formula & space group & theory & k²_max (thickness-shear mode) [%] & largest effective e$_{31}$ of a substrate-clamped film [C/m2] & highest piezoelectric harvester figure of merit [GPa] \\
\hline
FeGeSbO6 & P42nm & r2SCAN+U and HSE06 & 0.0 & 0.10 & 0.08 \\